1. monoclinic HfO2(001) after amination, with bridge-bonded NH2 at 3.8 nm⁻² and bridge-bonded OH at 3.8 nm⁻², F atom (in F2N; bonded to N; F-N 1.39 Å) of reacted NF3 (split into F2N (on N) and F (on Hf)), coverage 0.95 per nm²: r²SCAN ΔSCF on r²SCAN+rVV10 geometries (remark: not checked against measurements; the surface is metastable, as it has a lower form; other products may be lower) F 1s CLS in the initial-state approximation, relative to F bonded to N in isolated NF3 molecules -0.95 eV